formula	system	method	remark	result
bare Mo(110)	reaction Mo(NtBu)2(NMe2)2 → Mo(NtBu)(NMe2)2* + NtBu* (Mo(NtBu)2(NMe2)2 = bis(tert-butylimido)bis(dimethylamido)molybdenum) at a full inhibitor layer of acetic acid (bound by AcOH → C2H3O* + O* + ½ H2; 3.9 per nm²), 1.54 nm² cell	optB88-vdW//r2SCAN+rVV10	not checked against measurements; the inhibitors move aside, over an unknown barrier	ΔEr for forming the adsorbed products from the non-interacting reactants -0.95 eV
amorphous SiO2 with 4.1×10¹⁴ OH/cm²	reaction [C8H11O2Si]* + Ru(tmm)(CO)3 → [C8H11O2Si]Ru(tmm)(CO)2* + CO (Ru(tmm)(CO)3 = tricarbonyl(trimethylenemethane)ruthenium) at a full inhibitor layer of trimethoxy(phenyl)silane (bound by SiPh(OMe)3 + H* → SiC8H11O2* + CH4O; 2.1 per nm²), less one molecule per cell,, A = 1.45 nm² per cell	r2SCAN+rVV10	not checked against measurements; one patch of a glass that a learned potential made; the reference layer relaxed to a lower form; the separated products may be too high; the slab has a lower form	E(separated products) − E(separated reactants) 1.32 eV
elementary step CH2CHCCH2O* + O* → CHCHCCH2O* + OH* on Ru(10-11)	-	optB88-vdW//rev-vdW-DF2	not checked against measurements	reaction energy relative to isolated adsorbed species, without coadsorbate interactions 0.33 eV
SiHCl3* → SiCl3* + H* on Rh(211)	-	optB88-vdW//rev-vdW-DF2	not checked against measurements	reaction energy relative to isolated adsorbed species, without coadsorbate interactions -1.61 eV
the reaction NHNH* → NHN* + H* on N-terminated ε-TaN(10-11)	-	RPBE//rev-vdW-DF2	not checked against measurements	reaction energy relative to isolated adsorbed species, without coadsorbate interactions -0.27 eV
CH3CH2CH3* → CH3CHCH3* + H* on the Si/Ti-terminated C54-TiSi2(131) surface (lattice parameters a < b < c)	-	RPBE//rev-vdW-DF2	not checked against measurements	reaction energy relative to isolated adsorbed species, without coadsorbate interactions 0.59 eV
surface reaction SiHCl3(a) → SiCl3(a) + H(a) on the Si termination of hexagonal MoSi2(10-11)	-	rev-vdW-DF2	not checked against measurements	reaction energy relative to isolated adsorbed species, without coadsorbate interactions -0.68 eV
elementary step CH3CO* + O* → CH2CO* + OH* on Ir(211)	-	rev-vdW-DF2	not checked against measurements	reaction energy relative to isolated adsorbed species, without coadsorbate interactions 0.32 eV
amorphous HfO2 with 6.7×10¹⁴ OH/cm²	reaction BuPO3H2 → O2P(OH)Bu* + H* (by O-H scission; BuPO3H2 = butylphosphonic acid), A = 1.19 nm² per cell	HSE06-D3(BJ)//r2SCAN+rVV10	not checked against measurements; one patch of a glass that a learned potential made	ΔEr for forming the adsorbed products from the non-interacting reactants -2.43 eV